r2SCAN+rVV10 predicts that Li/Ta co-doped zinc-blende AlN (8.33% Li and 8.33% Ta, as fractions of cation sites) (stress-free, one quasi-random Al40Li4Ta4N48 cell) has an effective coordination number of aluminum of 3.9, a d_mean(Al), bond length of 1.890 Å, an effective coordination number of tantalum of 3.9, a d_mean(Ta), bond length of 1.936 Å, an effective coordination number of lithium of 3.8 and a d_mean(Li), bond length of 2.039 Å.
DFT-HSE06 gives the phosphorus-aluminum pair (P_Si–Al_Si) in zircon-type HfSiO₄ (charge -1, spin 1/2, about C1 symmetry, nucleus: Al with 4 O at 1.72 to 1.73 Å, part of the defect, 3.75 Å from the atom with the most spin) (remark: this charge is never the stable one) an aluminum-27 nuclear quadrupole coupling eQV_zz/h of -9.71 MHz, a η of 0.21 and a Voronoi atomic spin population ρ of 0.000 electrons.
collision-limit rate theory on r2SCAN-D4//ωB97X-D3(BJ) gives the gas-phase protolysis CuI + HN(CH3)2 → Cu(N(CH3)2) + HI (remark: the same calculation in ωB97M-V missed its lab check on rates; no saddle was found, and the real rate may be far lower; the pair may be trapped as a complex) an upper limit to log₁₀ k at 100 °C (high-pressure limit, k in cm³ molecule⁻¹ s⁻¹) of -33.5, an upper limit to log₁₀ k at 200 °C (high-pressure limit, k in cm³ molecule⁻¹ s⁻¹) of -28.4, an upper limit to log₁₀ k at 300 °C (high-pressure limit, k in cm³ molecule⁻¹ s⁻¹) of -25.1 and an upper limit to log₁₀ k at 400 °C (high-pressure limit, k in cm³ molecule⁻¹ s⁻¹) of -22.7.
PW6B95-D3(BJ)//ωB97X-D3(BJ) gives the gas-phase reactant complex for Mo(CO)₅ + SiH(OSiH₃)₃ → MoH(Si(OSiH₃)₃)(CO)₅ (singlet; second reactant: a molecular model of a hydride; surface modeled: silica) (remark: not checked against measurements) an enthalpy relative to the separated reactants at 298 K of -86.7 kJ/mol.
r2SCAN with half a core hole predicts that an O atom (of a hydroxyl; neighbours In at 2.11 Å (which has 5 O), In at 2.25 Å (5 O), In at 2.31 Å (6 O); H at 0.989 Å; 0.99 Å from the defect) at interstitial H (charge +1; as a hydroxyl; nearest metals In at 2.5 Å, In at 2.6 Å, Ga at 2.6 Å, In at 2.6 Å and In at 2.7 Å) in amorphous In-Ga mixed oxide with a molar In-to-Ga ratio of 2:1 (remark: such values missed their lab check; a learned potential made the glass) has a shift in the O K-edge absorption threshold with respect to the same atom without the defect of 2.16 eV and an O K-edge NEXAFS centroid shift referenced to the same atom without the defect of 1.25 eV.
r2SCAN+rVV10 predicts that a surface Ta atom (bonded to 10 Ta, and to Cl of the adsorbate; level with the adsorbate-free surface's top heavy atom; one of 4 alike) beside the adsorbed product of the step BCl3 → BCl2* + Cl* on clean Ta(110) (coverage 0.81 per nm²) (remark: the product may have lower forms) has a shortest Ta-Ta bond distance of 2.73 Å, a longest Ta-Ta bond distance of 3.48 Å and a tantalum–chlorine bond distance to the adsorbate of 2.52 Å.
DD-PBE0 on HSE06 geometries predicts that the chlorine-calcium pair (Cl_O–Ca_Zr) in monoclinic ZrO₂ (P2₁/c) (charge 0, spin 1/2, on the O site with 3 Zr at a mean 2.09 Å, about C1 symmetry, nucleus: Zr with 7 O at 2.06 to 2.24 Å, 2.22 Å from the atom with the most spin) (remark: this charge is never the stable one) has a ⁹¹Zr nuclear quadrupole coupling constant (NQCC) of -27.7 MHz and a Voronoi atomic spin population ρ of -0.009 electrons.
r2SCAN+rVV10 predicts that polar orthorhombic (Pca21) HfO₂ with In on 6.25% of the cation sites and compensating vacancies on 1.56% of the O sites ((001) film at 0% biaxial strain, one quasi-random Hf30In2O63 cell, uniform polarization reversal with oxygen crossing the cation planes, through Pbcm) (remark: this method missed its lab check; real films switch at far lower fields) has a forward intrinsic coercive field (maximum-slope estimate from the switching path) of 20.6 MV/cm and a backward-switching intrinsic Ec, from the steepest gradient of the energy–polarization path of 18.2 MV/cm.
r2SCAN+rVV10 gives a loss peak (mostly the symmetric O-H stretch of hydrogen-bonded OH2 bonded to La) in the infrared difference spectrum (after less before, reacting groups only, field normal to the surface, 20 cm-1 line width) of the step La-O-H* + HfCl4 → La-O-HfCl3* + HCl (earlier: LaCp3 binds at O-H and loses Cp as CpH, then H2O replaces the grafted group's Cp with OH, releasing CpH (twice)) on (101)-oriented alpha-cristobalite SiO₂ with 4.9 Q3 Si-OH surface sites per nm² (1.6 nm² cell) (remark: not checked against measurements; other bonds also changed, which the equation doesn't show; the product may have lower forms) an integrated IR intensity of a single line as high as the loss peak, per cell of 62 km/mol.
ωB97M-V/SMD//B3LYP-D4 predicts that the cleavage of the silicon–bromine bond by aqueous F⁻ on a halogen-etched silicon surface modeled as a Si(SiH₃)₃–Br cluster (1 further explicit water, etchant at 1 mol/L, associative path) (remark: this method missed its lab check; the change with temperature is unreliable; rough, as its top isn't a saddle; with so few waters the barrier may be far off) has a Gibbs energy of activation at 80 °C taken as the largest increase from the reactants or any preceding minimum of 28.6 kJ/mol and a common logarithm of the transition-state theory (TST) rate per bond per second in 1 molar etchant at 80 °C of 8.6.
rev-vdW-DF2 predicts that NH3 adsorbed on Mo(321) precovered with 14.4 NH per nm² (1.11 nm² cell) (remark: this method missed its lab check on clean surfaces; the search may have missed a lower arrangement of the layer) has an E_ads (negative if bound) of -0.70 eV and a change in E_ads with respect to the pristine surface (positive = less strongly bound) of 0.49 eV.
DFT-HSE06 gives the sulfur-oxygen pair (S_N–O_N) in wurtzite AlN (in its lowest form at each charge) (remark: not checked against measurements) a V_rel (q = 0) of 16.8 Å³, a slope of the defect formation energy versus biaxial strain in the (001) plane (tensile positive) for charge state 0 of -299 meV/%, a strain sensitivity of the defect formation energy under [100] uniaxial tensile stress, signed minimum over orientations (q = 0) of -161 meV/% and a strain derivative of the defect formation energy for uniaxial stress along [100] (tensile strain positive), charge state 0, maximum over defect orientations of -61 meV/%.